Computed values

PBEsol gives fcc Ir Σ27 (1 4̄ 1)/(1̄1 4̄ 5) asymmetric grain boundary (θ = 35.4°) with interstitial O (site ranked 3 of 123 by stability with a machine-learned interatomic potential (1 = most stable), 1.06 solute atoms/nm²) (remark: not checked against measurements; the solute changed the boundary's structure) a segregation energy from its most stable site in bulk Ir (negative if bound) of -2.51 eV.